RPBE gives tetragonal TaAl3 (tantalum trialuminide) [I4/mmm] (D022 structure, in tension along [101], other stresses relaxed) (remark: not checked against measurements) a nominal tensile strain at the stress maximum of 15 %.